DFT results

Task: estimate the LAK on r²SCAN geometries result for an O atom (bonded to 1 In, 1 Ga and 1 Zn; 3.23 Å from the defect) at interstitial H (charge -1; as H on metal; nearest metals Ga at 1.7 Å, In at 2.2 Å, Ga at 2.8 Å, Zn at 2.9 Å and In at 3.0 Å) in amorphous In-Ga-Zn oxide (In:Ga:Zn = 2:3:1) (remark: such values missed their lab check; a learned potential made the glass; usually not the lowest form at this charge; includes a lasting rearrangement of the glass; the sign means little, as η is near 1).
Answer: ¹⁷O quadrupolar coupling constant C_Q -4.85 MHz

Q: What does HSE06 on r²SCAN geometries give for an O atom (bonded to 2 Ga and 1 Zn; 3.84 Å from the defect) at interstitial H (charge +1; as a hydroxyl; nearest metals Ga at 2.4 Å, Zn at 2.5 Å, Ga at 3.0 Å, Ga at 3.1 Å and Ga at 3.2 Å) in amorphous Ga-Zn oxide (Ga:Zn = 5:1) (remark: such values missed their lab check; a learned potential made the glass)?
A: The ¹⁷O quadrupolar coupling constant C_Q is 5.40 MHz.

Q: What does HSE06 on r²SCAN geometries give for an O atom (bonded to 2 In and 1 Ga at 1.85 to 2.24 Å) in a-InGaO (In:Ga = 1:2) (defect-free, melt-quenched sample 4) (remark: such values missed their lab check; a learned potential made the glass; the sign means little, as η is near 1)?
A: The ¹⁷O quadrupolar coupling constant C_Q is 3.76 MHz.

Q: What does LAK on r²SCAN geometries give for an O atom (bonded to 2 Ga and 1 Zn; 3.38 Å from the defect) at an O vacancy holding one H (charge +1; as H on metal; the missing O was bonded to 2 Ga and 1 Zn; nearest metals Ga at 1.7 Å, Zn at 1.8 Å, Ga at 3.0 Å, Zn at 3.3 Å and Ga at 3.5 Å) in a-GaZnO (Ga:Zn = 2:1) (remark: such values missed their lab check; a learned potential made the glass)?
A: The ¹⁷O quadrupolar coupling constant C_Q is 5.00 MHz.

Task: estimate the LAK on r²SCAN geometries result for an O atom (bonded to 3 In and 1 Ga; 3.45 Å from the defect) at interstitial H (charge +1; as a hydroxyl; nearest metals Ga at 2.4 Å, In at 2.6 Å, Ga at 2.7 Å, Ga at 2.7 Å and In at 3.2 Å) in In-Ga-Zn oxide (amorphous, 3:2:1 metal atomic ratio) (remark: such values missed their lab check; a learned potential made the glass).
Answer: ¹⁷O quadrupolar coupling constant C_Q 2.57 MHz

Task: estimate the r²SCAN result for an O atom (bonded to 1 In and 2 Ga at 1.84 to 2.10 Å) in a-InGaO (In:Ga = 2:1) (defect-free, melt-quenched sample 3) (remark: such values missed their lab check; a learned potential made the glass).
Answer: ¹⁷O quadrupolar coupling constant C_Q 4.62 MHz and EFG tensor asymmetry 0.28

Q: What does LAK on r²SCAN geometries give for an O atom (neighbours Zn at 1.93 Å (which has 4 O), Zn at 1.97 Å (4 O), Zn at 1.97 Å (4 O), In at 2.20 Å (5 O); 2.74 Å from the defect) at an O vacancy (charge 0; the missing O was bonded to 2 In and 2 Zn; nearest metals Zn at 1.7 Å, In at 2.1 Å, In at 2.1 Å, Zn at 2.7 Å and Zn at 3.3 Å) in amorphous In-Zn oxide (In:Zn = 1:2) (remark: such values missed their lab check; a learned potential made the glass; it may ionize in a larger cell; the sign means little, as η is near 1)?
A: The ¹⁷O quadrupolar coupling constant C_Q is -1.92 MHz and the EFG tensor asymmetry is 0.98.

Task: estimate the r²SCAN result for an O atom (bonded to 3 Ga at 1.80 to 2.10 Å) in a-InGaO (In:Ga = 1:5) (defect-free, melt-quenched sample 4) (remark: such values missed their lab check; a learned potential made the glass; the sign means little, as η is near 1).
Answer: ¹⁷O quadrupolar coupling constant C_Q 4.84 MHz and EFG tensor asymmetry 0.97

Task: estimate the LAK on r²SCAN geometries result for an O atom (bonded to 1 In and 3 Zn; 3.44 Å from the defect) at an O vacancy (charge 0; the missing O was bonded to 1 In and 3 Zn; nearest metals Zn at 1.8 Å, Zn at 1.9 Å, In at 2.2 Å, Zn at 2.8 Å and Zn at 3.4 Å) in a-InZnO (In:Zn = 1:3) (remark: such values missed their lab check; a learned potential made the glass).
Answer: ¹⁷O quadrupolar coupling constant C_Q 0.90 MHz

Q: What does r²SCAN give for an O atom (bonded to 2 In and 1 Zn; 2.51 Å from the defect) at interstitial H (charge -1; as H on metal; nearest metals In at 1.8 Å, In at 1.9 Å, Zn at 2.7 Å, Zn at 3.4 Å and In at 3.4 Å) in amorphous In-Ga-Zn oxide (In:Ga:Zn = 5:1:3) (remark: such values missed their lab check; a learned potential made the glass; usually not the lowest form at this charge; includes a lasting rearrangement of the glass)?
A: The ¹⁷O quadrupolar coupling constant C_Q is 5.10 MHz and the EFG tensor asymmetry is 0.59.

Q: What does r²SCAN give for an O atom (bonded to 4 In; 3.17 Å from the defect) at an O vacancy holding two H (charge +2; as one H on metal and a hydroxyl; the missing O was bonded to 3 In; nearest metals In at 2.0 Å, In at 2.1 Å, In at 2.3 Å, Zn at 3.4 Å and In at 3.6 Å) in a-InZnO (In:Zn = 5:1) (remark: such values missed their lab check; a learned potential made the glass)?
A: The ¹⁷O quadrupolar coupling constant C_Q is 1.72 MHz and the EFG tensor asymmetry is 0.83.

Q: What does HSE06 on r²SCAN geometries give for an O atom (neighbours Ga at 1.97 Å (which has 6 O), In at 2.14 Å (6 O), In at 2.23 Å (6 O), In at 2.47 Å (5 O); 3.54 Å from the defect) at an O vacancy holding one H (charge -1; as H on metal; the missing O was bonded to 3 In and 1 Ga; nearest metals Ga at 1.7 Å, In at 2.0 Å, In at 2.4 Å, In at 2.7 Å and In at 2.9 Å) in a-InGaO (In:Ga = 1:1) (remark: such values missed their lab check; a learned potential made the glass; the structure isn't a minimum in HSE06; it may ionize in a larger cell; metals trap two of the electrons, and in HSE06 such forms are almost never as stable as charge +1; the sign means little, as η is near 1)?
A: The ¹⁷O quadrupolar coupling constant C_Q is 3.09 MHz and the EFG tensor asymmetry is 0.89.

Q: What does HSE06 on r²SCAN geometries give for an O atom (bonded to 4 In; 3.34 Å from the defect) at an O vacancy holding one H (charge -1; as H on metal; the missing O was bonded to 1 In, 2 Ga and 1 Zn; nearest metals Ga at 1.6 Å, Ga at 1.6 Å, Zn at 2.1 Å, In at 2.1 Å and In at 3.7 Å) in In-Ga-Zn oxide (amorphous, 2:1:1 metal atomic ratio) (remark: such values missed their lab check; a learned potential made the glass; it may ionize in a larger cell; metals trap two of the electrons, and in HSE06 such forms are almost never as stable as charge +1)?
A: The ¹⁷O quadrupolar coupling constant C_Q is -2.65 MHz.

Q: What does r²SCAN give for an O atom (bonded to 1 Ga and 3 Zn at 1.91 to 2.06 Å) in a-GaZnO (Ga:Zn = 1:2) (defect-free, melt-quenched sample 6) (remark: such values missed their lab check; a learned potential made the glass; the sign means little, as η is near 1)?
A: The ¹⁷O quadrupolar coupling constant C_Q is 1.61 MHz and the EFG tensor asymmetry is 0.97.

Q: What does HSE06 on r²SCAN geometries give for an O atom (bonded to 3 In; 3.06 Å from the defect) at an O vacancy holding one H (charge -1; as H on metal; the missing O was bonded to 3 In; nearest metals In at 1.7 Å, In at 1.9 Å, In at 2.2 Å, In at 3.3 Å and In at 3.7 Å) in a-InZnO (In:Zn = 2:1) (remark: such values missed their lab check; a learned potential made the glass; it may ionize in a larger cell; metals trap two of the electrons, and in HSE06 such forms are almost never as stable as charge +1)?
A: The ¹⁷O quadrupolar coupling constant C_Q is -4.28 MHz.

Q: What does HSE06 on r²SCAN geometries give for an O atom (bonded to 3 Ga; to 4 Ga without the defect; 3.93 Å from the defect) at interstitial H (charge -1; as a hydroxyl; nearest metals Ga at 2.4 Å, Ga at 2.5 Å, Ga at 2.7 Å, Ga at 3.3 Å and Ga at 3.3 Å) in amorphous Ga2O3 (remark: such values missed their lab check; a learned potential made the glass; metals trap two of the electrons; includes a lasting rearrangement of the glass)?
A: The ¹⁷O quadrupolar coupling constant C_Q is 4.04 MHz.

Task: estimate the r²SCAN result for an O atom (bonded to 1 In and 3 Zn at 1.93 to 2.37 Å) in amorphous In-Ga-Zn oxide (In:Ga:Zn = 5:1:6) (defect-free, quenched sample 7) (remark: such values missed their lab check; a learned potential made the glass).
Answer: ¹⁷O quadrupolar coupling constant C_Q 3.13 MHz and EFG tensor asymmetry 0.77

Q: What does LAK on r²SCAN geometries give for an O atom (bonded to 1 In, 1 Ga and 1 Zn; 3.09 Å from the defect) at an O vacancy (charge +2; the missing O was bonded to 2 In and 1 Ga; nearest metals Ga at 2.4 Å, In at 2.4 Å, In at 2.4 Å, Zn at 3.0 Å and In at 3.6 Å) in In-Ga-Zn oxide (amorphous, 1:2:1 metal atomic ratio) (remark: such values missed their lab check; a learned potential made the glass)?
A: The ¹⁷O quadrupolar coupling constant C_Q is 5.37 MHz.

Task: estimate the r²SCAN result for an O atom (bonded to 1 In and 2 Ga at 1.89 to 2.10 Å) in In-Ga-Zn oxide (amorphous, 1:4:1 metal atomic ratio) (defect-free, melt-quenched sample 4) (remark: such values missed their lab check; a learned potential made the glass).
Answer: ¹⁷O quadrupolar coupling constant C_Q 4.30 MHz and EFG tensor asymmetry 0.66

Q: What does HSE06 on r²SCAN geometries give for an O atom (bonded to 4 Zn; 3.78 Å from the defect) at an O vacancy holding two H (charge +2; as one H on metal and a hydroxyl; the missing O was bonded to 2 In and 2 Zn; nearest metals In at 2.1 Å, In at 2.2 Å, Zn at 2.6 Å, Zn at 3.1 Å and Zn at 3.2 Å) in In-Ga-Zn oxide (amorphous, 2:1:3 metal atomic ratio) (remark: such values missed their lab check; a learned potential made the glass; the sign means little, as η is near 1)?
A: The ¹⁷O quadrupolar coupling constant C_Q is -1.34 MHz.

Q: What does r²SCAN give for an O atom (bonded to 1 Ga and 2 Zn; 2.67 Å from the defect) at an O vacancy with one H 2.7 Å away (charge -1; as H on metal; the missing O was bonded to 1 Ga and 2 Zn; the metals nearest to the vacant site are Ga at 1.4 Å, Zn at 1.8 Å, Ga at 2.9 Å, Zn at 3.4 Å and Ga at 3.7 Å) in InGaZnO4 in a low-density amorphous state at 5.53 g/cm³ (remark: such values missed their lab check; a learned potential made the glass; metals trap two of the electrons, and in HSE06 such forms are almost never as stable as charge +1)?
A: The ¹⁷O quadrupolar coupling constant C_Q is 3.98 MHz and the EFG tensor asymmetry is 0.62.

Q: What does HSE06 on r²SCAN geometries give for an O atom (bonded to 4 Zn; 3.94 Å from the defect) at an O vacancy holding one H (charge +1; as H on metal; the missing O was bonded to 1 Ga and 3 Zn; nearest metals Zn at 1.9 Å, Ga at 2.0 Å, Zn at 2.0 Å, Zn at 2.4 Å and Zn at 3.1 Å) in a-GaZnO (Ga:Zn = 1:5) (remark: such values missed their lab check; a learned potential made the glass)?
A: The ¹⁷O quadrupolar coupling constant C_Q is 2.26 MHz.

Q: What does HSE06 on r²SCAN geometries give for an O atom (bonded to 2 In and 1 Ga; 2.68 Å from the defect) at interstitial H (charge -1; as a hydroxyl; nearest metals In at 2.4 Å, Ga at 2.5 Å, In at 2.5 Å, In at 2.6 Å and Zn at 2.7 Å) in amorphous In-Ga-Zn oxide (In:Ga:Zn = 4:1:1) (remark: such values missed their lab check; a learned potential made the glass; it may ionize in a larger cell; metals trap two of the electrons, and in HSE06 such forms are almost never as stable as charge +1; includes a lasting rearrangement of the glass)?
A: The ¹⁷O quadrupolar coupling constant C_Q is 4.40 MHz.

Q: What does r²SCAN give for an O atom (bonded to 4 In; 2.91 Å from the defect) at an O vacancy with one H 3.9 Å away (charge +1; as H on metal; the missing O was bonded to 1 In and 3 Zn; the metals nearest to the vacant site are Zn at 2.0 Å, Zn at 2.1 Å, Zn at 2.4 Å, In at 2.5 Å and In at 3.0 Å) in In-Ga-Zn oxide (amorphous, 3:1:1 metal atomic ratio) (remark: such values missed their lab check; a learned potential made the glass)?
A: The ¹⁷O quadrupolar coupling constant C_Q is 3.26 MHz and the EFG tensor asymmetry is 0.86.